Simulation summary

tetragonal Ca8Y [I4/mmm], neutral missing Ca atom (v_Ca) (next to 10 Ca and 2 Y), 27-atom cell / DFT (r2SCAN) / average DOS within approximately ±0.4 eV of the Fermi level 1.257 states/eV per atom
MgZr4Cu [P4/mmm], neutral Zr-on-Cu antisite, 24-atom cell / DFT (PBEsol) / average DOS within approximately ±0.4 eV of the Fermi level 1.015 states/eV per atom
Ti2CSi MAX phase, Ga at the Si position (Ga_Si), 25% Ga / DFT (r2SCAN) / average DOS within approximately ±0.4 eV of the Fermi level 0.367 states/eV per atom
trigonal TaPt2S3Se3 [P3m1], neutral missing S atom (v_S) (site 2 of 3), 36-atom cell / HSE06+D3(BJ) / average DOS within approximately ±0.4 eV of the Fermi level 0.247 states/eV per atom
monoclinic Sn2Ge5 [Cm], B at the Ge position (B_Ge) (site 3 of 10), 1 in 30 / DFT (PBEsol) / average DOS within approximately ±0.4 eV of the Fermi level 0.111 states/eV per atom
tetragonal FeCoNi4S8 [I-4m2] / HISS+SOC (remark: doubtful: the run may have ended in a false, metastable or unconverged electronic or spin state) / average DOS within approximately ±0.4 eV of the Fermi level 0.355 states/eV per atom
monoclinic V2TaNb2C5 [C2/m] / optB88-vdW / average DOS within approximately ±0.4 eV of the Fermi level 0.415 states/eV per atom
Mg4Pt5Al [P4/mmm], Ga substituting for Al, 1 in 4 / hybrid DFT (HSE06) / average DOS within approximately ±0.4 eV of the Fermi level 0.202 states/eV per atom
D0c Pt3Al, W at the Al position (W_Al), 1 in 8 / DFT (PBEsol) / average DOS within approximately ±0.4 eV of the Fermi level 0.494 states/eV per atom
Cr3HfTi2N6 [P3m1], neutral Ti vacancy (site 2 of 2), 48-atom cell / hybrid DFT (HSE06) / average DOS within approximately ±0.4 eV of the Fermi level 0.151 states/eV per atom / DOS spin polarization near E_F -37.08 % / total spin magnetic moment of the cell 31.18 Bohr magnetons / maximum local spin moment 2.577 Bohr magnetons
Zr4S5SeTe2 [Pm] / r²SCAN+D3(BJ) (remark: doubtful: the average over energy may be far from the value at the Fermi level itself, and can even change the other way) / average DOS within approximately ±0.4 eV of the Fermi level 0.119 states/eV per atom
monoclinic LaPd5Ag2 [C2/m], Pt at the Pd position (Pt_Pd) (next to 4 Ag, 2 La and 6 Pd), 1 in 20 / DFT (PBEsol) / average DOS within approximately ±0.4 eV of the Fermi level 0.419 states/eV per atom
tetragonal LaAg2O4 [I4_1/a], neutral He at an interstitial site (He_i), 28-atom cell / r²SCAN+D3(BJ) / average DOS within approximately ±0.4 eV of the Fermi level 0.441 states/eV per atom
tetragonal Zr2RhNiCu2In2 [P-4m2], neutral antisite In on the Ni sublattice (In_Ni), 32-atom cell / r²SCAN+rVV10 / average DOS within approximately ±0.4 eV of the Fermi level 0.447 states/eV per atom
triclinic Sr3In7Ga4 [P-1], Hg at the In position (Hg_In) (5-fold site), 1 in 14 / r²SCAN+SOC / average DOS within approximately ±0.4 eV of the Fermi level 0.345 states/eV per atom
ZrTi3C2 [P-3m1], N substituting for C (next to 6 Ti), 1 in 12 / r²SCAN+D3(BJ)-ATM / average DOS within approximately ±0.4 eV of the Fermi level 0.764 states/eV per atom